Simulation summary

We ran transition-state theory on ωB97M-V//r2SCAN+rVV10 on (3-aminopropyl)triethoxysilane adsorbed on methylated a-SiO2 slab modeling SiOCH, bearing 2.8 Si-CH3 groups and 1.4 OH groups per nm² (1.45 nm² cell) (remark: not checked against measurements; one patch of a glass that a learned potential made; the slab may have a lower form) and found that its E_a(molecular desorption, 250 °C) in the Arrhenius rate law is 1.36 eV, its log10[k_des,mol (s⁻¹)] at 150 °C is 4.7, its log10[k_des,mol (s⁻¹)] at 250 °C is 7.8, its log10[k_des,mol (s⁻¹)] at 350 °C is 9.9 and its log10[k_des,mol (s⁻¹)] at 450 °C is 11.4.
When H2O adsorbed on a full inhibitor layer of methoxytrimethylsilane (bound by SiMe3(OMe) → SiC4H11O* + ½ H2; 2.7 per nm²) on bare W(110) surface (1.48 nm² cell) is calculated with transition-state theory on r2SCAN+rVV10 (remark: this method missed its lab check on layers' densities and losses; some of the layer's molecules broke further as it was packed), the E_a(molecular desorption, 250 °C) in the Arrhenius rate law is 0.41 eV, the base-10 logarithm of the Arrhenius A factor for non-dissociative desorption in s⁻¹ at 250 °C is 16.1, the log10[k_des,mol (s⁻¹)] at 150 °C is 11.2, the log10[k_des,mol (s⁻¹)] at 250 °C is 12.2 and the log10[k_des,mol (s⁻¹)] at 350 °C is 12.8.